With MACE-MPA-0+D3(BJ) (machine-learned potential), we obtain for rhombohedral LiFeO3 [R-3, #148] a compression modulus of 81 GPa. Calculations on cubic ordered RbCl0.25Br0.75 [Pm-3m, #221] (+2.4% [110] uniaxial strain, lateral dimensions fixed) with DFT-r2SCAN yield a wavenumber of the lowest-lying optical phonon at the Brillouin zone centre (negative if imaginary) of 32.00 cm⁻¹. With DFT-PBEsol, we obtain for tetragonal SrNiGa3 [I4mm, #107] a formation energy of -0.46 eV per atom. With HISS, we obtain for hexagonal TiC [P-6m2, #187] (same cell size and shape as TiN) (remark: without LO-TO splitting) a highest Γ-point phonon frequency of 233 cm⁻¹. Calculations on hexagonal Sc3PtGa2Al3 [P-62m, #189] with DFT-r2SCAN yield an electron-phonon resistivity at 300 K of 30.7 uOhm cm. Calculations on trigonal Ni2Ga2Sn [P-3m1, #164] ((0001) biaxial strain, ε = -1.5%) with DFT-HSE06 (remark: without LO-TO splitting) yield a highest Γ-point phonon frequency of 255 cm⁻¹. Calculations on tetragonal IrCu3 [I4/mmm, #139] with HSE03 yield an electronic density of states near the Fermi level (within about 0.2 eV) of 0.342 states/eV per atom and a mean carrier speed at the Fermi energy of 3.063 10⁵ m/s. Calculations on CdAl4P4Te [R3m] (-2% uniaxial strain along [11-20]) with SevenNet-0 (machine-learned potential) yield an E_strain of 2.131 meV per atom and an axial stress under uniaxial loading (tensile positive) of -1.452 GPa. With PET-MAD-S 1.6 (machine-learned potential), we obtain for cubic Mo6RuAl [Pm-3, #200] a shear modulus (VRH average) of 115.6 GPa, a polycrystalline Young's modulus (Hill) of 293.6 GPa, an elastic constant C11 of 415.5 GPa, an elastic constant C12 of 111.4 GPa, an elastic constant C44 of 96.13 GPa and a ν_VRH of 0.270. Calculations on rhombohedral PbCdSe2 [R-3m, #166] (+2% [0001] uniaxial strain, lateral dimensions fixed) with DFT-r2SCAN yield a theoretical direct band gap of 1.189 eV. Calculations on tetragonal Li2GaF5 [P4/mmm, #123] with DFT-PBEsol (remark: doubtful) yield a hole effective mass (harmonic mean over directions) of 2.770 m0. Calculations on trigonal BaCaCu2Zn2 [P-3m1, #164] with MS-B86bl yield a V/N of 23.8 A^3/atom. Calculations on Nb2GaC MAX phase [P6_3/mmc, #194] ((0001) biaxial strain, ε = -1.5%) with r²SCAN+D3(BJ)-ATM+SOC yield an electronic density of states near the Fermi level (within about 0.2 eV) of 0.393 states/eV per atom, an E_strain of 5.782 meV per atom and a mean in-plane normal stress in the tension-positive convention of -4.542 GPa. Calculations on rhombohedral V3FeO6 [R3, #146] with PET-OMat-S (machine-learned potential) yield an elastic-constant Debye temperature T_D of 405.9 K. With HSE06+D3, we obtain for tetragonal HgCl [I4/mmm, #139] (remark: doubtful: two programs disagree under rev-vdW-DF2) a unit cell dimension a of 4.576 Å. In the lab, HgCl (I4/mmm) shows a = 4.485, c = 10.955 Å (303 K, X-ray powder diffraction). With HSE12+SOC, we obtain for cubic MgLaRh4 [F-43m, #216] a theoretical band gap of 0.00 eV. With DFT-r2SCAN, we obtain for monoclinic Cs3KAg2As2 [Pm, #6] a density ρ of 4.710 g/cm³, a ⟨d_NN⟩ of 3.105 Å, a unit cell dimension a of 6.620 Å, a unit-cell parameter b of 6.330 Å, a lattice constant c of 7.056 Å and a conventional unit cell angle β of 106.7 °. With DFT-HSE06, we obtain for Al2PSb [R3m] a V/N of 24.7 A^3/atom. Calculations on tetragonal LaRh2B2O [I4/mmm, #139] (sheared by +3% between the [110] and [001] axes) with DFT-HSE06 yield a theoretical band gap of 0.00 eV. With OFR2, we obtain for Hf2Nb2Ga [I4/mmm] a V/N of 18.4 A^3/atom. With DFT (LDA), we obtain for trigonal ZrTiSe2Te2 [P3m1, #156] a formation energy of -1.02 eV per atom. Calculations on orthorhombic Cu6SnWSe4S4 [Imm2, #44] with DFT-HSE06 yield a wavenumber of the lowest-lying optical phonon at the Brillouin zone centre (negative if imaginary) of 49.44 cm⁻¹. Calculations on cubic AgSn2 [Fm-3m, #225] ((111) biaxial strain, ε = +1.6%) with DFT-PBEsol (remark: without LO-TO splitting) yield a highest Γ-point phonon frequency of 127 cm⁻¹. Calculations on In4SeS3 [Cm] with r²SCAN+D3(BJ) yield a density ρ of 4.816 g/cm³, a ⟨d_NN⟩ of 2.539 Å, a unit cell dimension a of 16.64 Å, a unit-cell parameter b of 3.916 Å, a lattice constant c of 6.776 Å and a conventional unit cell angle β of 97.78 °. Calculations on trigonal Co2Cd2Ge [P-3m1, #164] with DFT-r2SCAN yield a wavenumber of the lowest-lying optical phonon at the Brillouin zone centre (negative if imaginary) of 111.9 cm⁻¹. With LDA+U, we obtain for VSbO5 [C2/c] (remark: doubtful) a hole effective mass (harmonic mean over directions) of 4.781 m0. With DFT-r2SCAN, we obtain for cubic Sr6ZrO8 [Fm-3m, #225] a unit cell dimension a of 10.16 Å, a density ρ of 4.714 g/cm³, a ⟨d_NN⟩ of 2.355 Å, a shortest O–neighbor distance in the first coordination shell of 2.143 Å and a longest O bond length in the first coordination shell of 2.541 Å. Calculations on monoclinic SrSe4 [C2/c, #15] with DFT-r2SCAN yield a formation energy of -0.80 eV per atom. With DFT (LDA), we obtain for tetragonal SiS2 [I-42d, #122] (+1.6% (110) biaxial strain, out-of-plane dimension fixed) an E_strain of 2.968 meV per atom and a mean in-plane normal stress in the tension-positive convention of 1.389 GPa. With DFT-PBEsol, we obtain for rhombohedral Mg2Cd5S7 [R3m, #160] (remark: without LO-TO splitting) a highest Γ-point phonon frequency of 382 cm⁻¹. Calculations on Mg2Rh3In [Cmmm] (-1.5% uniaxial strain along [100]) with DFT-PBEsol yield a V/N of 15.1 A^3/atom. With DFT-PBEsol, we obtain for In3Ga2P3Sb2 [R3m] (+3% uniaxial strain along [1-100]) a V/N of 27.0 A^3/atom.